First-principles data

Calculations on Hf3Ni4As4 [Pm] with r²SCAN yield an elastic constant (C46) of 0.6 GPa.

Calculations on FeCo$_4$Ni$_8$ [#12] with r²SCAN yield an elastic constant (C11) of 350 GPa, an elastic constant (C12) of 186 GPa, an elastic constant (C13) of 109 GPa, an elastic constant (C22) of 262 GPa, an elastic constant (C23) of 204 GPa and an elastic constant (C33) of 324 GPa.

With r²SCAN, we obtain for Y$_2$Fe$_2$Si$_2$B [#12] an elastic constant (C11) of 172 GPa, an elastic constant (C12) of 60.5 GPa, an elastic constant (C13) of 53.5 GPa, an elastic constant (C22) of 250 GPa, an elastic constant (C23) of 32.4 GPa and an elastic constant (C33) of 203 GPa.

With r²SCAN, we obtain for Sc3IrC4 [Immm] an elastic constant (C44) of 147 GPa, an elastic constant (C55) of 119 GPa and an elastic constant (C66) of 128 GPa.

Calculations on BaLaZnNbO$_6$ [#1] with r²SCAN yield an elastic constant (C44) of 52.3 GPa, an elastic constant (C55) of 54.5 GPa, an elastic constant (C66) of 68.8 GPa, an elastic constant (C14) of -12.7 GPa, an elastic constant (C15) of 5.0 GPa and an elastic constant (C16) of 8.4 GPa.

With r²SCAN, we obtain for CsSb$_2$F$_7$ [#15] an elastic constant (C44) of 9.0 GPa, an elastic constant (C55) of 15.7 GPa, an elastic constant (C66) of 5.7 GPa, an elastic constant (C15) of -9.8 GPa, an elastic constant (C25) of -0.6 GPa and an elastic constant (C35) of -12.8 GPa.

With r²SCAN, we obtain for YSn3S6 [P21/m] an elastic constant (C11) of 80.9 GPa, an elastic constant (C12) of 29.7 GPa, an elastic constant (C13) of 17.2 GPa, an elastic constant (C22) of 106 GPa, an elastic constant (C23) of 24.4 GPa and an elastic constant (C33) of 40.2 GPa.

Calculations on Y6PtTe5 [C2/m] with r²SCAN+rVV10 yield an elastic constant (C46) of 12.2 GPa.

With r²SCAN+rVV10, we obtain for Ba$_8$Rh$_2$Pt [#12] an elastic constant (C44) of 5.4 GPa, an elastic constant (C55) of 2.2 GPa, an elastic constant (C66) of 8.8 GPa, an elastic constant (C15) of -1.8 GPa, an elastic constant (C25) of 0.4 GPa and an elastic constant (C35) of -1.5 GPa.

With r²SCAN+rVV10, we obtain for Ba$_3$In$_2$Se$_6$ [#15] an elastic constant (C44) of 14.1 GPa, an elastic constant (C55) of 18.6 GPa, an elastic constant (C66) of 12.2 GPa, an elastic constant (C15) of 1.5 GPa, an elastic constant (C25) of -0.6 GPa and an elastic constant (C35) of -1.0 GPa.

Calculations on Ca$_2$La$_4$Sb$_3$N$_2$ [#139] with r²SCAN+rVV10 yield an elastic constant (C11) of 108 GPa, an elastic constant (C12) of 45.5 GPa, an elastic constant (C13) of 33.6 GPa, an elastic constant (C33) of 113 GPa, an elastic constant (C44) of 26.0 GPa and an elastic constant (C66) of 38.2 GPa.

Calculations on InAl$_2$P$_3$ [#9] with r²SCAN yield an elastic constant (C11) of 152 GPa, an elastic constant (C12) of 52.9 GPa, an elastic constant (C13) of 43.2 GPa, an elastic constant (C22) of 152 GPa, an elastic constant (C23) of 43.3 GPa and an elastic constant (C33) of 161 GPa.

Calculations on BaLa$_4$Si$_3$O$_{13}$ [#173] with r²SCAN yield an elastic constant (C11) of 193 GPa, an elastic constant (C12) of 85.4 GPa, an elastic constant (C13) of 82.1 GPa, an elastic constant (C33) of 206 GPa and an elastic constant (C44) of 50.6 GPa.

With r²SCAN, we obtain for NaBe$_2$AsH$_2$ [#11] an elastic constant (C46) of 4.3 GPa.

Calculations on LaAgSn$_2$Se$_4$ [#10] with r²SCAN+rVV10 yield an elastic constant (C11) of 78.0 GPa, an elastic constant (C12) of 36.4 GPa, an elastic constant (C13) of 50.4 GPa, an elastic constant (C22) of 89.1 GPa, an elastic constant (C23) of 49.1 GPa and an elastic constant (C33) of 91.8 GPa.

Calculations on monoclinic RhBi$_2$ with r²SCAN yield an elastic constant (C11) of 155 GPa, an elastic constant (C12) of 62.8 GPa, an elastic constant (C13) of 61.7 GPa, an elastic constant (C22) of 187 GPa, an elastic constant (C23) of 54.2 GPa and an elastic constant (C33) of 147 GPa.